SnBe₂SiP₄ in No. 82 by optB86b-vdW => formation energy -0.3 eV atom⁻¹
Hf-V-W compound HfVW₂ in No. 65 by BEEF-vdW => calculated bandgap 0.0 eV
niobium boride NbB₂ in No. 194 by DFT-LDA => formation energy -0.7 eV atom⁻¹; vs measured: NbB2 (P6/mmm): formation enthalpy -251.2 kJ/mol (298 K)
RbCs3KF5 in Cm by r2SCAN meta-GGA => one-third of the trace of the high-frequency dielectric tensor 2.188, orientationally averaged refractive index in the long-wavelength limit 1.479
hafnium zirconium vanadium nitride Hf₂ZrVN₄ in No. 25 by r2SCAN meta-GGA => formation energy -1.6 eV atom⁻¹
rubidium sodium hydride RbNa₅H₆ in No. 189 by r2SCAN meta-GGA => electron band mass 0.59 m₀
Mg-Au-Zn-Sn compound MgAu₂ZnSn in No. 156 by r2SCAN meta-GGA (remark: without LO-TO splitting) => highest Γ-point phonon frequency 242 1/cm
Mg2CdHgTe4 in Pm by r2SCAN0 => E_mix (ref. MgCdTe₂ and MgHgTe₂, both Amm2) 0.136 meV atom⁻¹
CuNbAl2 in P4/mmm by PET-OMAD-S (machine-learned potential) => bulk elastic modulus 132 GPa
Zr-Zn-In compound Zr₄Zn₃In in No. 123 by SevenNet-0 (machine-learned potential) (remark: without LO-TO splitting) => highest Γ-point phonon frequency 189 1/cm
iron niobium fluoride FeNbF₆ in No. 225, -1% (001) biaxial strain by DFT-LDA => net magnetization 0.4 μB/atom
Al-Ni compound Al₃Ni₂ in No. 71, +1% (100) biaxial strain by optB88-vdW => N(E) within ~0.2 eV of E_F 0.430 states/eV per atom